Simulation summary

Calculations on KHSe in P2₁/m with PBE0 (remark: doubtful: it relaxed to a cell whose proportions differ from the given one's by over 8%) yield a bulk modulus B0 of 12 GPa.

With DFT-LDA, we obtain for KNaSr₂Cl₆ in R3 (-2.4% biaxial strain in the (10-10) plane, other dimensions held) an average electron effective mass of 0.41 m₀.

Calculations on La₄SbP₂S in P2/m with PET-OMAD-S (machine-learned potential) yield a volume of 28.2 Å^3/atom.

Calculations on Ti₃VRu₂Si₄ in Amm2 with PBEsol+DMFT yield a highest long-lived on-site d-electron moment in the paramagnetic (PM) phase of 0.846 μ_B, a maximum instantaneous local moment of a d shell of 2.053 μ_B and a quasiparticle mass enhancement of 1.551.